Calculated properties

the gas-phase reaction Hf(N(CH3)2)4 → HfH(N(CH3)2)3 + CH3NCH2
functional: rev-vdW-DF2//PBE0-D3(BJ)
remark: not checked against measurements
molar enthalpy of reaction at 298 K: 180.2 kJ/mol

gas-phase ligand exchange between Ga(CH₃)₃ and BH₃ to form GaH(CH₃)₂ and BH₂CH₃
functional: CCSD(T)//ωB97X-D3(BJ)
remark: not checked against measurements
enthalpy change from reactants to products at 298 K: -16.3 kJ/mol

gas-phase reaction MoCp2 + SiH3OH → MoH(OSiH3)Cp2, second reactant: a molecular model of a lone silanol, in its smallest model; surface modeled: silica
functional: PBE0-D3(BJ)//ωB97X-D3(BJ)
remark: not checked against measurements
enthalpy change from reactants to products at 298 K: -102.4 kJ/mol

homogeneous gas-phase protolytic reaction between MoOCl₃ and HI producing MoOCl₂I and HCl
functional: ωB97M-V//ωB97X-D3(BJ)
remark: this method missed its lab check on transition metals' reaction enthalpies
enthalpy change from reactants to products at 298 K: -7.7 kJ/mol
molar Gibbs energy change on reaction at 100 °C and a pressure of 1 bar: -5.6 kJ/mol
molar Gibbs energy change on reaction at 200 °C and a pressure of 1 bar: -5.0 kJ/mol
molar Gibbs energy change on reaction at 300 °C and a pressure of 1 bar: -4.4 kJ/mol
molar Gibbs energy change on reaction at 400 °C and a pressure of 1 bar: -3.9 kJ/mol

the gas-phase reaction BMe2(nPr) → BHMe2 + propene
functional: ωB97M-V//PBE0-D3(BJ)
remark: not checked against measurements
reaction enthalpy change, ΔH_rxn (298 K): 127.0 kJ/mol
ΔG_rxn at 298 K and 1 bar: 78 kJ/mol
ΔG_rxn at 500 K and 1 bar: 43 kJ/mol
ΔG_rxn at 700 K and 1 bar: 8 kJ/mol

gas-phase reaction between IrF₆ and SiCl₂ yielding the insertion product Ir(SiCl₂F)F₅
functional: ωB97M-V//ωB97X-D3(BJ)
remark: this method missed its lab check on transition metals' reaction enthalpies; a species has a lower, rearranged form; strong spin-orbit coupling is left out
enthalpy change from reactants to products at 298 K: -328.6 kJ/mol
molar Gibbs energy change on reaction at 100 °C and a pressure of 1 bar: -276.4 kJ/mol
molar Gibbs energy change on reaction at 200 °C and a pressure of 1 bar: -261.3 kJ/mol
molar Gibbs energy change on reaction at 300 °C and a pressure of 1 bar: -246.2 kJ/mol
molar Gibbs energy change on reaction at 400 °C and a pressure of 1 bar: -231.1 kJ/mol

gas-phase reaction Ni(dmamp)2 + H2O → Ni(OH)(dmamp) + Hdmamp, dmamp: 1-dimethylamino-2-methyl-2-propoxo
functional: r²SCAN-D4//PBE0-D3(BJ)
remark: not checked against measurements; a ground state's spin is unsure; the program warned about an electronic state
reaction enthalpy change, ΔH_rxn (298 K): 94.3 kJ/mol

gas-phase reaction GaEt3 + NH3 → GaEt2(NH2) + C2H6
functional: ωB97M-V//PBE0-D3(BJ)
remark: not checked against measurements
reaction enthalpy change, ΔH_rxn (298 K): -69.8 kJ/mol
ΔG_rxn at 298 K and 1 bar: -69 kJ/mol
ΔG_rxn at 500 K and 1 bar: -70 kJ/mol
ΔG_rxn at 700 K and 1 bar: -72 kJ/mol

abstraction BBr₃(g) + SiH₃(g) → BBr₂(g) + SiH₃Br(g)
functional: CCSD(T)//ωB97X-D3(BJ)
enthalpy change from reactants to products at 298 K: 29.0 kJ/mol

the gas-phase reaction GeH3(NEtMe) → GeH4 + MeN=CHMe
functional: CCSD(T)//PBE0-D3(BJ)
remark: not checked against measurements
reaction enthalpy change, ΔH_rxn (298 K): 67.1 kJ/mol

gas-phase reaction CH3CH2NHCH3 → CH3NHCH2 + CH3
functional: ωB97M(2)//PBE0-D3(BJ)
molar enthalpy of reaction at 298 K: 347.2 kJ/mol

gas-phase reaction HCOOH → H2O + CO
functional: r²SCAN-D4//PBE0-D3(BJ)
remark: not checked against measurements
molar enthalpy of reaction at 298 K: 65.4 kJ/mol

the gas-phase abstraction SiH2I2 + OH → SiHI2 + H2O
functional: r²SCAN-D4//ωB97X-D3(BJ)
enthalpy change from reactants to products at 298 K: -133.9 kJ/mol

gas-phase reaction Hf(OMe)4 + H2O → Hf(OH)(OMe)3 + MeOH
functional: CCSD(T)//PBE0-D3(BJ)
remark: not checked against measurements
reaction enthalpy change, ΔH_rxn (298 K): 11.1 kJ/mol

gas-phase silylation reaction BBr₃ + Si₂H₆ → BBr₂SiH₃ + SiH₃Br
functional: CCSD(T)//ωB97X-D3(BJ)
remark: not checked against measurements
enthalpy change from reactants to products at 298 K: -9.1 kJ/mol

gas-phase reaction ZnH(NiPr2) → ZnH2 + iPrN=CMe2
functional: r²SCAN-D4//PBE0-D3(BJ)
remark: not checked against measurements
reaction enthalpy change, ΔH_rxn (298 K): 98.6 kJ/mol